[PBE0-D4//rev-vdW-DF2] solid Zn(C7H10N2)(acac)2 (C7H10N2 has SMILES CN(C)c1ccncc1), molecular crystal, space group Fdd2, 2 formula units per primitive cell (remark: the same calculation in rev-vdW-DF2 missed its lab check on differences between like compounds): energy of sublimation in the static-lattice approximation = 176.5 kJ/mol, heat of sublimation at 298 K (approximated as static energy − 2RT) = 171.5 kJ/mol, van der Waals (D4) contribution to the static-lattice sublimation energy = 160.5 kJ/mol
[r2SCAN+rVV10//rev-vdW-DF2] solid W(C10H9)(allyl)(CO)2 (C10H9 has SMILES Cc1cc2cccc[c-]2c1), molecular crystal, space group P21/c, 4 formula units per primitive cell, hypothetical packing copied from the Mo analogue (remark: the same calculation in rev-vdW-DF2 missed its lab check on differences between like compounds): energy of sublimation in the static-lattice approximation = 121.6 kJ/mol, heat of sublimation at 298 K (approximated as static energy − 2RT) = 116.7 kJ/mol